DFT results

DFT-r2SCAN predicts that CsNS2O4F2 (CsFSI) in P21/c has a Cs 5p orbital occupancy per atom of 6.0, an occupied Cs 5p band center relative to the valence band maximum of -5.02 eV, a N 2p orbital occupancy per atom of 4.2, an occupied N 2p band center relative to the valence band maximum of -2.55 eV, a S 3p orbital occupancy per atom of 1.4 and an occupied S 3p band center relative to the valence band maximum of -6.49 eV. DFT-r2SCAN predicts that ScNb3In2C2 in P3m1 has a Sc 3d orbital occupancy per atom of 1.8, a barycentre of the filled part of the Sc 3d band referenced to the Fermi energy of -2.27 eV, a Nb 4d orbital occupancy per atom of 4.1, a barycentre of the filled part of the Nb 4d band referenced to the Fermi energy of -2.95 eV, an In 5s orbital occupancy per atom of 1.1 and a barycentre of the filled part of the In 5s band referenced to the Fermi energy of -5.62 eV. DFT-r2SCAN predicts that Au1 Cu1 La2 in Pmn21 has a La 5d orbital occupancy per atom of 2.3, a barycentre of the filled part of the La 5d band referenced to the Fermi energy of -1.89 eV, a La 4f orbital occupancy per atom of 0.1, a barycentre of the filled part of the La 4f band referenced to the Fermi energy of -1.93 eV, a Cu 3d orbital occupancy per atom of 9.7 and a barycentre of the filled part of the Cu 3d band referenced to the Fermi energy of -3.11 eV. r2SCAN+rVV10 gives In3 Sc3 Se8 Ti1 in R-3m a Se 4p orbital occupancy per atom of 4.7 and a barycentre of the filled part of the Se 4p band referenced to the Fermi energy of -3.51 eV. DFT-r2SCAN gives Au1 Cu4 Ga3 La2 in P-4m2 an Au 5d orbital occupancy per atom of 9.6, a barycentre of the filled part of the Au 5d band referenced to the Fermi energy of -5.03 eV, a Ga 4s orbital occupancy per atom of 1.3, a barycentre of the filled part of the Ga 4s band referenced to the Fermi energy of -6.36 eV, a Ga 4p orbital occupancy per atom of 2.5 and a barycentre of the filled part of the Ga 4p band referenced to the Fermi energy of -2.34 eV. r2SCAN+rVV10 gives C24H16Cu2FeI4N8 in P-1 a Cu 3d orbital occupancy per atom of 9.6, an occupied Cu 3d band center relative to the valence band maximum of -1.68 eV, a Fe 3d orbital occupancy per atom of 6.5, an occupied Fe 3d band center relative to the valence band maximum of -1.07 eV, a C 2p orbital occupancy per atom of 2.6 and an occupied C 2p band center relative to the valence band maximum of -5.69 eV. r2SCAN+rVV10 gives Ba1 Cu1 Te3 V1 in Cmcm a Ba 5p orbital occupancy per atom of 6.0, a barycentre of the filled part of the Ba 5p band referenced to the Fermi energy of -13.66 eV, a Cu 3d orbital occupancy per atom of 9.8, a barycentre of the filled part of the Cu 3d band referenced to the Fermi energy of -2.61 eV, a V 3d orbital occupancy per atom of 3.8 and a barycentre of the filled part of the V 3d band referenced to the Fermi energy of -1.41 eV. r2SCAN+U predicts that Ag1 Br5 Ce1 Rb1 in C2/c has a Rb 4p orbital occupancy per atom of 6.0, an occupied Rb 4p band center relative to the valence band maximum of -10.28 eV, an Ag 4d orbital occupancy per atom of 9.9, an occupied Ag 4d band center relative to the valence band maximum of -2.25 eV, a Ce 5d orbital occupancy per atom of 1.6 and a Ce 4f orbital occupancy per atom of 1.2. DFT-r2SCAN gives N6 Sc1 Y2 Zr3 in C2/m an Y 4d orbital occupancy per atom of 1.6, a barycentre of the filled part of the Y 4d band referenced to the Fermi energy of -4.02 eV, a Sc 3d orbital occupancy per atom of 1.5, a barycentre of the filled part of the Sc 3d band referenced to the Fermi energy of -3.73 eV, a Zr 4d orbital occupancy per atom of 2.3 and a barycentre of the filled part of the Zr 4d band referenced to the Fermi energy of -4.26 eV. DFT-r2SCAN gives Ca1 In1 La1 Mg1 in F-43m an In 5p orbital occupancy per atom of 2.9 and a barycentre of the filled part of the In 5p band referenced to the Fermi energy of -1.50 eV. DFT-r2SCAN predicts that Pt1 Ta4 W3 in Pmmm has a Ta 5d orbital occupancy per atom of 3.9, a barycentre of the filled part of the Ta 5d band referenced to the Fermi energy of -2.65 eV, a W 5d orbital occupancy per atom of 5.1, a barycentre of the filled part of the W 5d band referenced to the Fermi energy of -2.29 eV, a Pt 5d orbital occupancy per atom of 8.7 and a barycentre of the filled part of the Pt 5d band referenced to the Fermi energy of -4.67 eV. r2SCAN+rVV10 predicts that Ba3 Bi2 Pd4 Sb2 in P-3m1 has a Ba 5p orbital occupancy per atom of 6.0, a barycentre of the filled part of the Ba 5p band referenced to the Fermi energy of -13.52 eV, a Pd 4d orbital occupancy per atom of 9.4, a barycentre of the filled part of the Pd 4d band referenced to the Fermi energy of -2.85 eV, a Bi 6s orbital occupancy per atom of 1.8 and a barycentre of the filled part of the Bi 6s band referenced to the Fermi energy of -11.31 eV. DFT-r2SCAN gives Ni1 Pd2 Pt2 in I4/mmm a Ni 3d orbital occupancy per atom of 8.6, a barycentre of the filled part of the Ni 3d band referenced to the Fermi energy of -2.32 eV, a Pd 4d orbital occupancy per atom of 9.3, a barycentre of the filled part of the Pd 4d band referenced to the Fermi energy of -2.56 eV, a Pt 5d orbital occupancy per atom of 9.0 and a barycentre of the filled part of the Pt 5d band referenced to the Fermi energy of -3.40 eV. DFT-r2SCAN gives C2 La2 O1 in C2/c an O 2p orbital occupancy per atom of 4.8 and a barycentre of the filled part of the O 2p band referenced to the Fermi energy of -4.19 eV. r2SCAN+U gives Co2In2O7 in I41/amd a Co 3d orbital occupancy per atom of 6.9, an occupied Co 3d band center relative to the valence band maximum of -3.50 eV, an In 5s orbital occupancy per atom of 0.5, an occupied In 5s band center relative to the valence band maximum of -5.38 eV, an In 5p orbital occupancy per atom of 0.7 and an occupied In 5p band center relative to the valence band maximum of -3.76 eV. r2SCAN+rVV10 gives Ba2ZnTeS5 in Cmc21 a Te 5p orbital occupancy per atom of 3.0, a S 3p orbital occupancy per atom of 5.1 and an occupied S 3p band center relative to the valence band maximum of -1.91 eV. DFT-r2SCAN predicts that Ni1 Pt1 in Pmmm has a Ni 3d orbital occupancy per atom of 8.7, a barycentre of the filled part of the Ni 3d band referenced to the Fermi energy of -2.14 eV, a Pt 5d orbital occupancy per atom of 9.0 and a barycentre of the filled part of the Pt 5d band referenced to the Fermi energy of -3.74 eV. DFT-r2SCAN gives Ca6AgIn3 in P21/m an Ag 4d orbital occupancy per atom of 9.9, a barycentre of the filled part of the Ag 4d band referenced to the Fermi energy of -4.94 eV, an In 5s orbital occupancy per atom of 1.5, a barycentre of the filled part of the In 5s band referenced to the Fermi energy of -5.27 eV, an In 5p orbital occupancy per atom of 3.2 and a barycentre of the filled part of the In 5p band referenced to the Fermi energy of -1.43 eV. DFT-r2SCAN predicts that Ti2Pt2GaSb in I-42d has a Ti 3d orbital occupancy per atom of 2.8, an occupied Ti 3d band center relative to the valence band maximum of -1.76 eV, a Pt 5d orbital occupancy per atom of 8.9, an occupied Pt 5d band center relative to the valence band maximum of -4.07 eV, a Ga 4s orbital occupancy per atom of 1.3 and an occupied Ga 4s band center relative to the valence band maximum of -6.39 eV. DFT-r2SCAN predicts that Pd2 S6 Te1 V3 in P-62m has a Pd 4d orbital occupancy per atom of 9.2, a barycentre of the filled part of the Pd 4d band referenced to the Fermi energy of -2.41 eV, a V 3d orbital occupancy per atom of 4.0, a barycentre of the filled part of the V 3d band referenced to the Fermi energy of -2.48 eV, a Te 5s orbital occupancy per atom of 1.9 and a barycentre of the filled part of the Te 5s band referenced to the Fermi energy of -11.41 eV. r2SCAN+rVV10 gives Au2 K1 Rb3 Sb2 in Pm a Rb 4p orbital occupancy per atom of 6.0, an occupied Rb 4p band center relative to the valence band maximum of -12.09 eV, a K 3p orbital occupancy per atom of 6.0, an occupied K 3p band center relative to the valence band maximum of -14.86 eV, an Au 5d orbital occupancy per atom of 9.8 and an occupied Au 5d band center relative to the valence band maximum of -3.66 eV. r2SCAN+rVV10 predicts that Dy1 H6 O6 P3 in C2/m has a Dy 5d orbital occupancy per atom of 1.2, an occupied Dy 5d band center relative to the valence band maximum of -3.33 eV, a H 1s orbital occupancy per atom of 1.0, an occupied H 1s band center relative to the valence band maximum of -3.94 eV, a P 3p orbital occupancy per atom of 1.9 and an occupied P 3p band center relative to the valence band maximum of -4.83 eV. DFT-r2SCAN predicts that Ce1 N4 Np1 Rb2 in P2/m has a Rb 4p orbital occupancy per atom of 5.9, an occupied Rb 4p band center relative to the valence band maximum of -12.10 eV, a Ce 5d orbital occupancy per atom of 1.7, an occupied Ce 5d band center relative to the valence band maximum of -2.49 eV, a Ce 4f orbital occupancy per atom of 1.0 and an occupied Ce 4f band center relative to the valence band maximum of -1.16 eV. DFT-r2SCAN predicts that Cu2 Ga1 Sr1 Zn1 in Imm2 has a Ga 4p orbital occupancy per atom of 3.1 and a barycentre of the filled part of the Ga 4p band referenced to the Fermi energy of -2.43 eV. r2SCAN+rVV10 gives RbLiCaI4 in P21/m a Rb 4p orbital occupancy per atom of 6.0, an occupied Rb 4p band center relative to the valence band maximum of -10.15 eV, an I 5p orbital occupancy per atom of 5.7 and an occupied I 5p band center relative to the valence band maximum of -1.31 eV. DFT-r2SCAN gives Al3 Hf1 Ir2 Ni1 Sc2 in Amm2 an Ir 5d orbital occupancy per atom of 8.1, a barycentre of the filled part of the Ir 5d band referenced to the Fermi energy of -3.07 eV, an Al 3p orbital occupancy per atom of 2.4 and a barycentre of the filled part of the Al 3p band referenced to the Fermi energy of -3.25 eV. DFT-r2SCAN predicts that Pt6 Sc5 Sn1 in Immm has a Sn 5p orbital occupancy per atom of 3.0 and a barycentre of the filled part of the Sn 5p band referenced to the Fermi energy of -3.91 eV. DFT-r2SCAN gives Al1 C1 Ta1 Ti1 in P-6m2 a C 2p orbital occupancy per atom of 3.3 and a barycentre of the filled part of the C 2p band referenced to the Fermi energy of -4.31 eV. DFT-r2SCAN gives Bi4 O19 Ru6 in P1 an O 2p orbital occupancy per atom of 4.8 and an occupied O 2p band center relative to the valence band maximum of -4.16 eV. r2SCAN+U predicts that FeSc2VO6 in P1 has a Fe 3d orbital occupancy per atom of 6.1, an occupied Fe 3d band center relative to the valence band maximum of -3.51 eV, a Sc 3d orbital occupancy per atom of 1.2, an occupied Sc 3d band center relative to the valence band maximum of -4.39 eV, a V 3d orbital occupancy per atom of 2.9 and an occupied V 3d band center relative to the valence band maximum of -3.79 eV. DFT-r2SCAN predicts that Rb4Pa3UO12 in Im-3m has a U 6d orbital occupancy per atom of 1.6, an occupied U 6d band center relative to the valence band maximum of -4.31 eV, a U 5f orbital occupancy per atom of 2.6, an occupied U 5f band center relative to the valence band maximum of -1.95 eV, an O 2p orbital occupancy per atom of 4.7 and an occupied O 2p band center relative to the valence band maximum of -3.40 eV. DFT-r2SCAN predicts that La1 Ni4 Si2 Sr1 in P-6m2 has a Si 3p orbital occupancy per atom of 3.3 and a barycentre of the filled part of the Si 3p band referenced to the Fermi energy of -3.46 eV.